Sc6NiP2 [P-62m] / r²SCAN / CIE L* 69 / colour parameter a* 3 / b* coordinate in CIELAB colour space -1 / chroma C* 3
SrCa3Pt [Cmmm] / r²SCAN / CIE L* 83 / colour parameter a* -4 / b* coordinate in CIELAB colour space 17 / chroma C* 18
BaMg3Sn2 [C2/m] / r²SCAN / CIE L* 79 / colour parameter a* 1 / b* coordinate in CIELAB colour space -1 / chroma C* 1
Ca3Pd2Pt [P4/mmm] / r²SCAN / CIE L* 86 / colour parameter a* 1 / b* coordinate in CIELAB colour space 15 / chroma C* 15
Sc2Rh6P [Fm-3m] / r²SCAN / CIE L* 82 / colour parameter a* -2 / b* coordinate in CIELAB colour space 8 / chroma C* 8
ordered Hf0.5Ti0.5Ta7 [Cmmm] / r²SCAN / CIE L* 70 / colour parameter a* 16 / b* coordinate in CIELAB colour space 2 / chroma C* 17
SrAgZnSn2 [I-4m2] / r²SCAN / CIE L* 77 / colour parameter a* -2 / b* coordinate in CIELAB colour space -5 / chroma C* 6
ordered Fe2CoSn0.5Si0.5 [P-4m2] / r²SCAN / CIE L* 80 / colour parameter a* 1 / b* coordinate in CIELAB colour space 3 / chroma C* 3
BaCu2Sn2 [C2/m] / r²SCAN / CIE L* 76 / colour parameter a* -3 / b* coordinate in CIELAB colour space 2 / chroma C* 4
VRuIrGa [F-43m] / r²SCAN / CIE L* 80 / colour parameter a* -1 / b* coordinate in CIELAB colour space 2 / chroma C* 3
Y2IrSe [R-3m] / r²SCAN / CIE L* 71 / colour parameter a* -3 / b* coordinate in CIELAB colour space 14 / chroma C* 14
ScRu4Sn3 [I4/mmm] / r²SCAN / CIE L* 74 / colour parameter a* 0.00 / b* coordinate in CIELAB colour space 4 / chroma C* 4
Zr3TlIn2 [P4/mmm] / r²SCAN / CIE L* 74 / colour parameter a* 3 / b* coordinate in CIELAB colour space -1 / chroma C* 3
LaYS2 [P4/mmm] / r²SCAN / CIE L* 76 / colour parameter a* 12 / b* coordinate in CIELAB colour space 29 / chroma C* 31
Sr2AgIn5 [Cmcm] / r²SCAN / CIE L* 82 / colour parameter a* 0.00 / b* coordinate in CIELAB colour space -1 / chroma C* 1
ordered Na0.5Li2.5Sn2 [R3m] / r²SCAN / CIE L* 71 / colour parameter a* 0.00 / b* coordinate in CIELAB colour space -6 / chroma C* 6
Hf3WAl8 [R3m] / r²SCAN / CIE L* 79 / colour parameter a* 0.00 / b* coordinate in CIELAB colour space -1 / chroma C* 1
V4Mo3Pd [P4/mmm] / r²SCAN / CIE L* 84 / colour parameter a* 0.00 / b* coordinate in CIELAB colour space 2 / chroma C* 2
ordered Mn3Ge0.5Si0.5 [P4/mmm] / r²SCAN / CIE L* 80 / colour parameter a* -3 / b* coordinate in CIELAB colour space 4 / chroma C* 4
La3Pt4Al2 [C2/m] / r²SCAN / CIE L* 74 / colour parameter a* 4 / b* coordinate in CIELAB colour space 6 / chroma C* 7
Sc2HfNi4Ge4 [Immm] / r²SCAN / CIE L* 76 / colour parameter a* -2 / b* coordinate in CIELAB colour space 4 / chroma C* 4
Sc2ZnAl2 [P4/mbm] / r²SCAN / CIE L* 79 / colour parameter a* 0.00 / b* coordinate in CIELAB colour space -1 / chroma C* 1
Y3Zn11 [Immm] / r²SCAN / CIE L* 80 / colour parameter a* 3 / b* coordinate in CIELAB colour space -1 / chroma C* 3
MnFeCoGa [Pmmm] / r²SCAN / CIE L* 79 / colour parameter a* 2 / b* coordinate in CIELAB colour space 0.00 / chroma C* 2